Relaxed structures from a DFT study of these cases:
- an O vacancy with added H near the interface of amorphous ZrO2 on amorphous Al2O3
- an O vacancy near the interface of amorphous ZrO2 on amorphous Al2O3

They can include metastable forms and reference structures, such as a clean host or a free molecule. Learned potentials proposed many of the starting structures, and made any amorphous part.

A periodic cell (Al52HO157Zr40, net moment 1 μB), relaxed in r2SCAN:
250
Lattice="11 0 0 0 11 0 0 0 23.5601" pbc="T T T"
O 0.706 4.487 0.142
Al 3.313 7.113 0.118
Zr 0.03 6.549 0.159
Zr 4.636 2.222 0.431
Zr 1.121 9.455 0.392
O 9.606 3.077 0.504
O 7.098 7.227 0.509
O 2.312 0.141 0.584
O 3.739 5.381 0.589
Zr 8.142 1.753 0.8
O 10.104 8.275 1.038
Zr 8.047 8.895 1.053
Zr 4.491 9.969 1.076
O 1.656 7.548 1.31
O 8.615 10.912 1.414
O 4.391 7.748 1.458
O 7.446 4.961 1.604
O 0.842 1.927 1.659
O 6.329 9.797 1.764
Zr 5.366 5.758 1.903
O 4.358 1.038 2.004
O 5.018 3.635 2.007
O 10.226 5.854 2.111
Zr 0.007 3.791 2.157
O 0.745 9.819 2.392
O 6.976 1.593 2.578
O 3.32 9.848 2.733
Zr 2.08 0.587 2.768
Zr 10.659 8.043 3.049
O 1.625 4.308 3.066
O 8.513 8.921 3.11
Zr 2.988 7.904 3.277
Zr 8.307 5.335 3.406
O 3.955 6.117 3.401
O 6.661 6.694 3.377
Zr 7.448 10.766 3.453
Zr 5.2 2.357 3.599
O 9.506 3.594 3.578
O 1.258 7.049 3.935
O 3.304 1.581 4.118
O 9.096 0.735 4.192
O 6.953 3.915 4.217
O 9.406 6.953 4.395
O 0.986 0.749 4.471
O 6.059 9.559 4.457
Zr 2.667 4.973 4.613
O 4.413 3.886 4.704
Zr 7.471 7.942 4.875
Zr 8.367 2.497 5.026
O 10.916 8.965 4.958
O 6.506 1.427 5.142
O 3.446 8.367 5.19
Zr 10.421 10.832 5.524
O 8.474 9.683 5.635
O 1.808 3.395 5.651
O 7.534 5.977 5.698
Zr 2.351 1.413 5.981
Zr 5.834 4.749 5.981
Zr 10.919 7.154 6.061
O 1.613 5.919 6.168
Zr 4.791 9.46 6.155
O 4.168 0.429 6.302
O 10.048 1.97 6.282
O 10.203 5.18 6.291
O 4.17 5.901 6.456
O 7.723 3.465 6.715
O 6.517 8.318 6.666
O 1.315 10.866 6.779
O 4.876 3.267 7.196
Zr 0.747 4.142 7.227
O 1.114 8.106 7.445
Zr 5.772 1.434 7.452
Zr 8.502 5.265 7.535
O 9.381 7.343 7.641
Zr 7.83 9.709 7.578
O 9.939 10.467 7.584
O 7.802 0.823 7.651
Zr 2.894 6.924 7.665
O 1.578 2.336 7.924
O 5.84 10.371 7.937
O 6.435 5.319 7.965
O 3.77 8.764 7.977
Zr 9.571 1.638 8.257
O 10.018 3.765 8.439
O 1.539 5.494 8.549
Zr 0.76 9.885 8.462
O 4.01 1.036 8.908
Zr 5.109 4.253 9.03
O 6.197 2.452 9.232
O 4.1 6.095 9.44
O 0.017 0.77 9.528
O 8.396 9.308 9.5
O 8.589 5.621 9.567
Zr 4.318 10.073 9.55
Zr 2.249 1.802 9.798
O 3.228 3.666 9.755
O 2.2 10.46 9.83
Zr 9.469 7.474 9.916
O 0.071 8.722 10.044
O 8.943 2.203 10.131
O 5.785 8.527 10.183
O 2.302 7.446 10.329
Zr 2.151 5.359 10.487
Zr 9.601 4.103 10.63
O 0.85 3.752 10.656
O 5.832 10.985 10.7
Zr 5.615 1.925 11.115
O 5.579 4.08 11.078
O 10.637 6.088 11.114
Zr 4.47 7.317 11.115
Zr 7.292 9.65 11.2
Zr 10.171 0.922 11.466
O 3.697 1.638 11.476
O 3.68 9.173 11.482
O 8.455 7.876 11.606
Zr 1.558 8.984 11.589
O 1.278 1.48 11.785
O 8.201 0.385 11.941
O 8.223 4.495 12.141
O 3.24 5.926 12.218
O 6.164 6.592 12.223
O 10.182 2.82 12.267
Al 6.503 4.858 12.296
O 10.926 10.15 12.261
Al 0.897 3.23 12.392
Al 2.728 1.251 12.932
Al 10.772 6.309 12.887
O 6.447 2.134 12.956
Al 7.552 7.37 13.122
O 1.12 7.494 13.052
O 6.962 9.12 13.177
O 0.712 4.835 13.258
O 2.085 10.485 13.398
Al 8.095 1.386 13.521
O 2.223 2.927 13.577
O 9.098 6.338 13.691
O 4.226 0.645 13.846
O 9.826 0.844 13.799
Al 2.716 6.583 13.827
Al 0.281 10.733 14.011
O 6.608 4.639 14.057
Al 8.392 4.594 14.148
O 3.545 8.182 14.12
Al 5.605 1.536 14.419
Al 3.551 10.006 14.419
O 8.639 2.869 14.464
O 7.026 0.479 14.724
O 4.374 5.857 14.662
Al 6.819 9.708 14.843
Al 1.546 4.102 14.896
O 6.746 7.312 14.903
O 0.833 1.201 15.088
Al 10.216 2.169 15.095
Al 4.891 7.525 15.165
Al 5.392 4.616 15.32
O 1.976 5.841 15.329
O 10.614 9.71 15.268
O 5.152 9.479 15.438
O 10.846 3.866 15.538
O 5.215 2.82 15.579
O 8.139 9.174 15.876
O 8.416 5.222 15.978
O 3.012 10.741 15.952
Al 8.143 7.306 16.096
Al 2.166 1.294 16.233
O 2.383 3.143 16.196
O 9.923 7.108 16.349
O 9.586 1.243 16.467
Al 10.961 8.52 16.503
Al 9.246 10.451 16.504
Al 10.254 5.249 16.632
H 1.527 8.172 16.728
O 4.25 7.347 16.842
O 5.835 4.897 17.072
Al 2.352 6.299 17.092
Al 4.315 10.253 17.161
Al 5.496 2.367 17.337
O 5.263 0.695 17.398
O 7.232 2.845 17.544
Al 7.622 4.659 17.5
O 0.704 5.692 17.599
O 7.312 7.126 17.686
O 10.332 9.719 17.722
Al 8.501 1.662 17.752
O 7.994 10.989 17.811
O 2.478 1.468 17.942
Al 2.546 3.313 17.984
Al 5.565 7.582 18.007
O 9.597 4.393 18.114
O 3.197 5.076 18.081
O 5.528 9.311 18.188
O 2.943 9.95 18.377
O 4.421 3.095 18.611
Al 4.899 4.922 18.663
Al 2.207 8.46 18.878
Al 6.883 10.199 18.886
O 1.127 3.514 19.101
Al 0.137 5.047 19.232
O 7.588 5.089 19.246
O 9.146 2.044 19.315
Al 2.661 0.42 19.445
O 5.242 6.554 19.374
Al 10.696 10.309 19.355
Al 7.996 6.928 19.457
O 0.845 0.564 19.744
O 9.721 6.801 19.686
O 7.662 8.815 19.689
O 0.661 8.869 19.686
Al 8.8 3.822 19.771
O 1.116 6.175 20.249
O 6.686 0.394 20.262
O 3.002 7.921 20.329
O 2.716 1.963 20.45
Al 0.961 2.263 20.363
O 5.319 4.402 20.469
O 9.457 10.734 20.53
Al 3.944 3.174 20.604
Al 0.009 7.516 20.595
Al 8.259 1.243 20.693
O 10.233 4.21 20.742
O 3.748 10.606 20.754
O 7.804 3.001 21.026
Al 2.688 6.283 21.07
Al 5.696 6.052 21.201
O 7.239 6.931 21.164
Al 5.269 0.266 21.447
O 2.972 4.495 21.386
Al 7.243 8.667 21.4
Al 3.964 8.875 21.452
O 5.043 2.189 21.605
O 5.668 9.35 21.713
Al 6.363 3.429 21.841
O 4.34 6.918 22.007
O 0.433 2.385 22.084
O 0.083 8.069 22.287
Al 9.536 10.586 22.284
O 8.47 0.973 22.463
Al 10.335 3.832 22.544
O 6.383 5.034 22.6
O 8.405 9.259 22.583
O 1.956 6.336 22.718
O 9.405 5.493 22.945
O 3.127 8.915 23.1
O 0.059 10.936 23.058
O 5.084 0.321 23.231
Al 2.48 4.521 23.154
Al 1.252 1.512 23.484
O 2.749 2.748 23.456
O 6.578 2.664 23.496
Al 7.738 5.678 23.53

A periodic cell (Al52HO157Zr40, charge +1), relaxed in r2SCAN:
250
Lattice="11 0 0 0 11 0 0 0 23.5601" pbc="T T T"
O 0.709 4.449 0.174
Zr 0.017 6.498 0.17
Al 3.222 7.035 0.296
Zr 4.611 2.154 0.442
O 7.192 7.234 0.42
Zr 1.105 9.405 0.404
O 2.312 0.077 0.602
O 9.589 3.054 0.556
O 3.713 5.314 0.643
Zr 8.104 1.749 0.83
O 10.118 8.239 1.042
Zr 8.069 8.895 1.038
Zr 4.487 9.922 1.15
O 1.648 7.475 1.354
O 8.634 10.912 1.372
O 7.415 4.939 1.582
O 4.394 7.665 1.56
O 0.852 1.894 1.667
O 6.344 9.776 1.768
O 4.346 0.969 2.027
O 4.993 3.566 2.027
Zr 5.335 5.675 1.97
O 10.194 5.812 2.1
Zr 0.015 3.748 2.186
O 0.72 9.789 2.391
O 6.947 1.543 2.586
Zr 2.059 0.543 2.779
O 3.3 9.793 2.8
O 1.622 4.305 3.081
Zr 10.642 8.031 3.057
O 8.516 8.907 3.1
Zr 8.307 5.317 3.382
O 6.662 6.673 3.361
Zr 2.994 7.859 3.374
O 3.957 6.06 3.476
Zr 7.447 10.726 3.491
Zr 5.178 2.293 3.616
O 9.502 3.586 3.595
O 1.226 7.056 3.975
O 3.266 1.563 4.11
O 9.094 0.749 4.156
O 6.939 3.901 4.197
O 9.383 6.931 4.387
O 6.016 9.506 4.438
O 0.964 0.736 4.472
O 4.405 3.813 4.729
Zr 2.666 4.907 4.657
Zr 7.452 7.911 4.866
Zr 8.353 2.492 5.02
O 10.863 8.96 4.962
O 6.505 1.393 5.147
O 3.422 8.28 5.292
Zr 10.392 10.838 5.505
O 8.403 9.731 5.581
O 1.763 3.357 5.662
O 7.506 5.962 5.696
Zr 2.342 1.39 5.985
Zr 5.825 4.713 5.98
Zr 10.907 7.141 6.048
O 1.59 5.89 6.163
Zr 4.793 9.443 6.168
O 4.172 0.406 6.253
O 10.013 1.961 6.278
O 10.175 5.184 6.299
O 4.142 5.835 6.459
O 7.682 3.454 6.708
O 6.518 8.297 6.663
O 1.306 10.851 6.768
O 4.843 3.242 7.201
Zr 0.713 4.139 7.235
Zr 5.759 1.422 7.432
O 1.09 8.093 7.435
Zr 8.47 5.268 7.536
O 9.916 10.447 7.546
Zr 2.885 6.923 7.632
O 9.334 7.366 7.628
Zr 7.824 9.695 7.562
O 7.781 0.811 7.664
O 1.527 2.324 7.922
O 5.828 10.355 7.911
O 6.409 5.3 7.968
O 3.766 8.755 7.988
Zr 9.536 1.637 8.256
O 9.973 3.767 8.424
Zr 0.73 9.877 8.439
O 1.525 5.498 8.539
O 3.963 1.017 8.815
Zr 5.07 4.241 9.023
O 6.168 2.444 9.22
O 4.077 6.094 9.414
O 10.955 0.737 9.514
O 8.397 9.345 9.496
Zr 4.307 10.084 9.532
O 8.569 5.632 9.565
Zr 2.264 1.802 9.75
O 3.184 3.679 9.776
O 2.179 10.458 9.812
Zr 9.446 7.494 9.9
O 0.049 8.745 10.042
O 8.907 2.222 10.126
O 5.799 8.541 10.157
O 2.281 7.463 10.295
Zr 2.103 5.396 10.48
O 5.84 0.004 10.643
O 0.771 3.796 10.616
Zr 9.58 4.112 10.616
Zr 5.689 1.935 11.118
O 5.597 4.095 11.065
O 10.623 6.136 11.083
Zr 4.484 7.316 11.055
Zr 7.282 9.671 11.184
Zr 10.157 0.905 11.447
O 3.756 1.609 11.404
O 3.686 9.172 11.446
Zr 1.565 9.025 11.538
O 8.442 7.905 11.6
O 1.294 1.501 11.701
O 8.181 0.42 11.941
O 8.241 4.527 12.161
O 3.25 5.985 12.203
O 6.161 6.619 12.213
O 10.166 2.777 12.267
Al 0.87 3.23 12.323
Al 6.514 4.886 12.286
O 10.934 10.173 12.283
Al 2.746 1.299 12.839
Al 10.754 6.369 12.849
O 6.489 2.208 12.964
O 1.122 7.542 12.999
Al 7.536 7.416 13.119
O 0.659 4.859 13.175
O 6.947 9.167 13.172
O 2.245 2.995 13.449
O 2.115 10.553 13.373
Al 8.116 1.421 13.532
O 9.097 6.399 13.697
O 4.221 0.755 13.843
Al 2.728 6.721 13.756
O 9.793 0.807 13.861
Al 0.307 10.761 14.017
Al 8.404 4.641 14.141
O 6.615 4.71 14.061
O 3.552 8.291 14.129
Al 5.627 1.614 14.405
Al 3.568 10.104 14.415
O 8.664 2.914 14.477
O 7.019 0.54 14.729
Al 1.532 4.239 14.736
O 4.368 5.968 14.693
Al 6.852 9.768 14.84
O 6.749 7.391 14.921
O 0.863 1.328 14.952
Al 10.231 2.21 15.089
O 1.926 5.985 15.192
Al 4.894 7.632 15.174
Al 5.373 4.694 15.296
O 10.812 9.751 15.386
O 10.885 3.932 15.517
O 5.176 9.566 15.463
O 5.217 2.896 15.55
O 8.228 9.236 15.813
Al 2.276 1.534 15.945
O 3.039 10.881 15.945
O 2.523 3.408 15.973
O 8.453 5.282 15.987
Al 8.183 7.379 16.08
O 9.967 7.173 16.363
O 9.643 1.259 16.486
Al 9.349 10.454 16.524
Al 10.304 5.314 16.608
Al 0.081 8.519 16.618
Al 2.418 6.44 16.892
O 4.18 7.475 16.852
H 1.669 8.129 16.882
O 5.834 4.957 17.057
Al 4.316 10.393 17.175
Al 5.49 2.484 17.302
O 5.265 0.816 17.414
O 7.243 2.911 17.477
Al 7.609 4.718 17.464
O 0.8 5.822 17.519
O 2.297 1.806 17.633
Al 8.461 1.668 17.698
O 7.307 7.221 17.664
Al 2.515 3.599 17.789
O 10.365 9.679 17.82
O 8.005 10.981 17.795
O 3.232 5.286 17.972
Al 5.542 7.66 18.017
O 9.739 4.489 18.143
O 5.46 9.394 18.236
O 4.329 3.201 18.524
O 2.906 10.336 18.464
Al 4.879 4.995 18.636
Al 6.888 10.224 18.901
Al 2.3 0.892 19.035
O 1.255 3.724 19.066
O 7.678 5.14 19.203
Al 0.207 5.202 19.151
O 9.043 2.077 19.268
O 5.285 6.588 19.366
Al 8.06 6.989 19.418
Al 10.644 10.451 19.388
O 0.602 0.907 19.518
Al 8.857 3.838 19.742
O 9.813 6.947 19.662
O 7.674 8.845 19.69
Al 2.541 9.41 19.876
O 0.779 9.216 20.009
O 1.145 6.264 20.248
O 6.627 0.385 20.28
O 2.626 1.978 20.361
Al 0.816 2.565 20.381
O 5.312 4.389 20.41
O 3.096 7.886 20.381
Al 3.912 3.159 20.534
Al 0.111 7.651 20.607
O 9.409 10.816 20.556
Al 8.203 1.283 20.693
O 10.373 4.04 20.718
O 7.817 3.057 21.024
O 3.647 10.305 20.974
Al 2.704 6.253 21.096
O 7.311 6.913 21.124
Al 5.774 6.011 21.163
O 2.953 4.456 21.379
Al 7.334 8.641 21.419
Al 5.197 0.168 21.465
O 4.989 2.141 21.543
Al 4.144 8.606 21.689
Al 6.332 3.383 21.822
O 5.762 9.296 21.787
O 4.409 6.813 22.035
O 0.443 2.36 22.141
O 0.156 8.046 22.341
Al 9.523 10.664 22.316
O 8.432 1.023 22.471
Al 10.331 3.774 22.604
O 6.413 4.996 22.552
O 8.492 9.265 22.574
O 1.974 6.284 22.742
O 9.417 5.423 22.902
O 0.079 10.918 23.056
O 5.023 0.262 23.239
Al 2.477 4.467 23.165
O 3.172 8.794 23.222
O 2.748 2.696 23.448
Al 1.258 1.454 23.496
O 6.522 2.623 23.474
Al 7.744 5.641 23.509

A periodic cell (Al52HO157Zr40, charge +2, net moment 1 μB), relaxed in r2SCAN:
250
Lattice="11 0 0 0 11 0 0 0 23.5601" pbc="T T T"
Al 3.235 7.155 0.13
O 0.694 4.488 0.191
Zr 0.005 6.521 0.283
Zr 4.609 2.232 0.418
Zr 1.061 9.473 0.385
O 9.579 3.078 0.537
O 7.11 7.273 0.47
O 2.3 0.135 0.6
O 3.696 5.421 0.565
Zr 8.106 1.771 0.836
O 8.848 10.887 0.936
O 10.06 8.259 1.121
Zr 8.027 8.947 1.066
Zr 4.485 9.989 1.092
O 1.676 7.552 1.293
O 4.384 7.79 1.426
O 7.407 4.985 1.591
O 0.847 1.926 1.659
O 6.366 9.933 1.781
Zr 5.323 5.777 1.888
O 4.36 1.046 1.991
O 4.974 3.651 2.003
O 10.158 5.795 2.133
Zr 0.001 3.757 2.197
O 0.735 9.829 2.407
O 7.004 1.522 2.59
Zr 2.081 0.59 2.776
O 3.323 9.857 2.753
O 1.609 4.327 3.084
Zr 10.588 8.13 3.112
O 8.471 9.018 3.126
Zr 2.94 7.922 3.3
Zr 8.285 5.321 3.388
O 3.912 6.135 3.378
O 6.633 6.689 3.372
Zr 5.201 2.363 3.571
O 9.486 3.583 3.602
Zr 7.321 10.74 3.675
O 1.18 7.106 3.94
O 3.325 1.567 4.122
O 9.082 0.729 4.153
O 6.924 3.868 4.202
O 9.345 6.968 4.394
O 0.991 0.756 4.48
O 5.947 9.453 4.479
Zr 2.681 4.954 4.629
O 4.408 3.865 4.703
Zr 7.42 7.89 4.892
Zr 8.359 2.482 5.011
O 10.832 8.982 5.019
O 6.512 1.331 5.111
O 3.369 8.329 5.23
Zr 10.403 10.875 5.511
O 1.81 3.364 5.644
O 8.342 9.753 5.597
O 7.501 5.929 5.694
Zr 2.38 1.392 5.993
Zr 5.817 4.702 5.998
Zr 10.9 7.127 6.053
O 1.59 5.89 6.152
Zr 4.738 9.394 6.209
O 4.179 0.373 6.294
O 10.028 1.95 6.278
O 10.178 5.163 6.29
O 4.152 5.866 6.436
O 7.693 3.422 6.707
O 6.501 8.262 6.689
O 1.332 10.85 6.776
O 4.855 3.206 7.205
Zr 0.729 4.097 7.201
Zr 5.755 1.375 7.484
Zr 8.48 5.222 7.533
O 1.084 8.056 7.455
O 9.333 7.336 7.617
Zr 7.814 9.665 7.575
O 9.933 10.438 7.55
O 7.78 0.78 7.669
Zr 2.871 6.875 7.663
O 1.585 2.313 7.927
O 6.419 5.256 7.988
O 3.745 8.714 8.015
O 5.827 10.314 7.958
Zr 9.549 1.588 8.261
O 10.006 3.709 8.416
Zr 0.763 9.862 8.432
O 1.55 5.419 8.535
O 3.972 0.973 8.867
Zr 5.103 4.166 9.05
O 6.166 2.37 9.264
O 4.096 6.027 9.412
O 0.012 0.716 9.521
O 8.444 9.303 9.488
O 8.629 5.574 9.557
Zr 4.324 10.045 9.576
Zr 2.273 1.765 9.787
O 3.227 3.618 9.82
Zr 9.505 7.439 9.872
O 2.198 10.401 9.854
O 0.084 8.712 10.039
O 8.942 2.158 10.126
O 5.819 8.5 10.156
O 2.306 7.401 10.285
Zr 2.125 5.332 10.482
O 0.832 3.696 10.641
Zr 9.646 4.036 10.589
O 5.856 10.95 10.701
Zr 4.514 7.251 11.041
O 5.635 4.024 11.092
O 10.719 6.059 11.061
Zr 5.697 1.881 11.216
Zr 7.328 9.621 11.157
Zr 10.207 0.831 11.461
O 3.772 1.546 11.496
Zr 1.577 8.952 11.531
O 3.703 9.095 11.488
O 8.501 7.825 11.554
O 1.324 1.427 11.764
O 8.234 0.362 11.953
O 8.311 4.465 12.123
Al 6.594 4.85 12.24
O 3.291 5.903 12.189
O 6.214 6.571 12.167
O 10.193 2.707 12.265
O 10.942 10.079 12.32
Al 0.896 3.16 12.367
Al 10.823 6.276 12.834
Al 2.766 1.226 12.931
O 1.18 7.443 13.026
O 6.466 2.074 13.068
Al 7.617 7.324 13.068
O 7.048 9.066 13.126
O 0.695 4.767 13.227
O 2.098 10.472 13.414
Al 8.145 1.36 13.541
O 2.23 2.882 13.559
O 9.174 6.332 13.671
Al 2.757 6.597 13.75
O 9.861 0.754 13.899
O 4.194 0.637 13.989
O 6.735 4.728 14.003
Al 8.499 4.575 14.088
Al 0.319 10.66 14.068
O 3.549 8.194 14.16
Al 3.515 9.975 14.387
O 8.723 2.857 14.478
Al 5.643 1.451 14.621
O 4.436 5.928 14.643
O 7.137 0.404 14.717
Al 1.588 4.038 14.846
Al 6.982 9.648 14.767
O 6.798 7.344 14.897
O 0.912 1.159 15.13
Al 10.277 2.128 15.13
Al 4.938 7.558 15.141
Al 5.498 4.711 15.21
O 2.057 5.773 15.222
O 5.223 3 15.412
O 5.287 9.447 15.378
O 10.859 9.656 15.467
O 10.921 3.847 15.572
O 8.283 9.165 15.847
O 8.496 5.255 15.963
Al 8.18 7.313 16.1
O 3.044 10.56 16.077
Al 2.271 1.28 16.218
O 2.459 3.115 16.199
O 9.955 7.113 16.446
O 9.669 1.224 16.535
O 5.37 0.925 16.648
Al 10.342 5.276 16.605
Al 9.307 10.453 16.564
O 4.16 7.385 16.844
Al 10.963 8.497 16.77
Al 4.689 10.373 16.813
Al 2.579 6.145 16.896
O 5.88 4.903 17.012
Al 5.552 2.583 17.133
O 7.304 2.88 17.387
Al 7.657 4.66 17.412
O 0.878 5.816 17.507
H 2.347 10.051 17.514
O 7.238 7.246 17.648
Al 8.499 1.67 17.73
O 7.947 0.008 17.788
O 2.63 1.393 17.936
O 10.281 9.731 17.904
Al 2.68 3.272 17.982
Al 5.495 7.708 18.023
O 9.761 4.508 18.14
O 3.307 5.08 18.073
O 5.46 9.508 18.157
O 4.535 3.079 18.521
O 2.402 9.877 18.477
Al 5.014 4.938 18.664
O 1.24 3.591 19.02
Al 6.927 10.233 18.958
Al 0.258 5.108 19.145
O 7.597 5.092 19.132
Al 1.763 8.354 19.148
O 9.076 2.139 19.287
O 5.286 6.607 19.345
Al 7.901 6.943 19.424
Al 2.534 0.489 19.512
Al 10.58 10.446 19.544
O 0.737 0.744 19.739
O 9.616 6.818 19.739
O 7.606 8.821 19.696
Al 8.883 3.923 19.756
O 1.122 6.46 20.07
O 0.431 8.999 20.065
O 6.621 0.506 20.193
O 3.044 7.95 20.212
O 2.676 2.057 20.437
Al 0.896 2.45 20.385
O 5.29 4.448 20.455
Al 8.211 1.355 20.7
Al 3.924 3.233 20.664
O 10.408 4.199 20.698
O 3.7 10.646 20.663
O 9.334 10.882 20.669
Al 10.779 7.529 20.775
O 7.872 3.175 21.057
Al 2.671 6.349 21.069
O 7.197 6.921 21.145
Al 5.649 6.079 21.23
O 2.902 4.556 21.344
Al 5.232 0.307 21.409
Al 7.205 8.654 21.423
Al 3.925 8.914 21.418
O 5.052 2.24 21.603
O 5.629 9.394 21.617
Al 6.393 3.464 21.887
O 4.28 6.96 21.971
O 0.413 2.424 22.124
O 8.243 1.11 22.448
O 10.996 8.004 22.437
Al 10.318 3.843 22.588
O 6.321 5.076 22.624
O 8.367 9.245 22.557
Al 9.35 10.737 22.551
O 1.891 6.343 22.678
O 9.389 5.473 22.916
O 3.069 8.937 23.046
O 0.073 10.958 22.987
Al 2.441 4.547 23.149
O 5.008 0.322 23.186
O 2.742 2.771 23.41
Al 1.231 1.498 23.48
O 6.542 2.723 23.54
Al 7.722 5.706 23.524
